- 65SiO2–23BaO–12CaO glass (mol%): DFT (r2SCAN) (remark: a learned potential made the glass) static dielectric constant 8.15
- 32.6Ta2O5–43SiO2–15.6Al2O3–8.9TiO2 glass (mol%): DFT (r2SCAN) (remark: a learned potential made the glass) static dielectric constant 9.90
- 39.5In2O3–45ZnO–15.5Al2O3 glass (mol%): DFT (r2SCAN) (remark: a learned potential made the glass) static dielectric constant 13.6
- 87.6SnO2–12.4In2O3 glass (mol%): DFT (r2SCAN) (remark: a learned potential made the glass) static dielectric constant 15.2
- 31.6La2O3–46.1HfO2–22.4TiO2 glass (mol%): DFT (r2SCAN) (remark: a learned potential made the glass) static dielectric constant 21.3
- amorphous Ge32As13Se45S10: DFT (r2SCAN) (remark: a learned potential made the glass) static dielectric constant 12.0
- As37Ge13Sb8Te42 glass: DFT (r2SCAN) (remark: a learned potential made the glass) static dielectric constant 27.0
- 69.3HfO2–24.8Al2O3–5.9Ta2O5 glass (mol%): DFT (r2SCAN) (remark: a learned potential made the glass) static dielectric constant 14.4
- 68.4TiO2–23.7La2O3–7.9Al2O3 glass (mol%): DFT (r2SCAN) (remark: a learned potential made the glass) static dielectric constant 24.7
- 36.1La2O3–63.9TeO2 glass (mol%): DFT (r2SCAN) (remark: a learned potential made the glass) static dielectric constant 18.0
- Hf0.83Al0.17O0.766N0.766 glass: DFT (r2SCAN) (remark: a learned potential made the glass) static dielectric constant 22.9
- 76In2O3–24Ga2O3 glass (mol%): DFT (r2SCAN) (remark: a learned potential made the glass) static dielectric constant 14.5
- Si25Ga12Te42Se21 glass: DFT (r2SCAN) (remark: a learned potential made the glass) static dielectric constant 10.3
- 52.8TiO2–22.7Al2O3–24.5ZrO2 glass (mol%): DFT (r2SCAN) (remark: a learned potential made the glass) static dielectric constant 20.1
- Al0.51Si0.49O1.023N0.481 glass: DFT (r2SCAN) (remark: a learned potential made the glass) static dielectric constant 8.45
- 80Al2O3–20P2O5 glass (mol%): DFT (r2SCAN) (remark: a learned potential made the glass) static dielectric constant 6.37
- 87.6ZrO2–12.4Nb2O5 glass (mol%): DFT (r2SCAN) (remark: a learned potential made the glass) static dielectric constant 22.3
- Si77H12N11 glass (density 2.346 g/cm³): DFT (r2SCAN) (remark: a learned potential made the glass) static dielectric constant 17.1
- Hf0.88Sr0.12O1.586N0.196 glass: DFT (r2SCAN) (remark: a learned potential made the glass) static dielectric constant 17.9
- amorphous Hf70Al22Zr8 oxide: DFT (r2SCAN) (remark: a learned potential made the glass) static dielectric constant 16.3
- 49Al2O3–36La2O3–15Y2O3 glass (mol%): DFT (r2SCAN) (remark: a learned potential made the glass) static dielectric constant 16.1
- 94HfO2–6SiO2 glass (mol%): DFT (r2SCAN) (remark: a learned potential made the glass) static dielectric constant 16.9
- 97.4SiO2–2.6P2O5 glass (mol%): DFT (r2SCAN) (remark: a learned potential made the glass) static dielectric constant 3.82
- 90ZrO2–5GeO2–5TeO2 glass (mol%): DFT (r2SCAN) (remark: a learned potential made the glass) static dielectric constant 21.9
- 38.9In2O3–33.3MgO–27.8SiO2 glass (mol%): DFT (r2SCAN) (remark: a learned potential made the glass) static dielectric constant 14.6
- 65ZrO2–21SiO2–14MgO glass (mol%): DFT (r2SCAN) (remark: a learned potential made the glass) static dielectric constant 16.8
- Ge10Si5S85 glass: DFT (r2SCAN) (remark: a learned potential made the glass) static dielectric constant 4.81
- 62.5Al2O3–16.1Li2O–21.4SiO2 glass (mol%): DFT (r2SCAN) (remark: a learned potential made the glass) static dielectric constant 7.77
- 53.8In2O3–46.2SiO2 glass (mol%): DFT (r2SCAN) (remark: a learned potential made the glass) static dielectric constant 11.6
- Si37Ge23Te40 glass: DFT (r2SCAN) (remark: a learned potential made the glass) static dielectric constant 15.8
- 66SnO2–34ZnO glass (mol%): DFT (r2SCAN) (remark: a learned potential made the glass) static dielectric constant 14.7
- 56.4HfO2–33.1TiO2–10.5Y2O3 glass (mol%): DFT (r2SCAN) (remark: a learned potential made the glass) static dielectric constant 20.3